DFT results

At the r2SCAN+D3(BJ)-ATM level, Zn substituting for Al (site 2 of 2) in BaAl4O7 in C2/c (1 in 8) shows a substitutional energy of 6.66 eV. According to r2SCAN meta-GGA, tetragonal Cu2ICl in P-4m2 (remark: doubtful: the cell and its end members may not have kept one structure) has a ΔE_mix vs. F-43m CuI and F-43m CuCl of 24.61 meV atom⁻¹.